DFT results

GaN [P63mc], Al on Ga's site at the threading mixed (a+c) dislocation, Burgers vector 1/3⟨11-23⟩, line along [0001], glide plane (1-100), lowest core structure found, one defect per 10.4 Å of line
functional: r2SCAN meta-GGA
distance from Al to its nearest atom (in the bulk, charge 0): 1.89 Å
Löwdin charge of Al (in the bulk, charge 0): 1.11 e
relaxation volume (in the bulk, charge 0): -2.0 Å³

additional aluminum atom in the amorphous HfSiO₄ matrix, charge +1, mean over cells' lowest sites
functional: r2SCAN meta-GGA
remark: this method missed its lab check; a learned potential made the glass
distance from Al to its nearest atom: 1.76 Å

extra Al atom in amorphous sp²-bonded BN, charge +3, mean over cells' lowest sites
functional: r2SCAN meta-GGA
remark: this method missed its lab check; the glass is a bond-switching model
distance from Al to its nearest atom: 1.82 Å

Si [Fd-3m], Al on Si's site at the Frank partial of interstitial type, Burgers vector 1/3⟨111⟩, line along ⟨110⟩, fault plane (111), core structure: 5/7 ring, with every atom fourfold, one defect per 15.4 Å of line
functional: r2SCAN meta-GGA
distance from Al to its nearest atom (in the bulk, charge -1): 2.41 Å
Löwdin charge of Al (in the bulk, charge -1): 0.04 e

additional aluminum atom in the amorphous Al₃O₃N matrix, charge +3, mean over cells' lowest sites
functional: r2SCAN meta-GGA
remark: this method missed its lab check; a learned potential made the glass
distance from Al to its nearest atom: 1.75 Å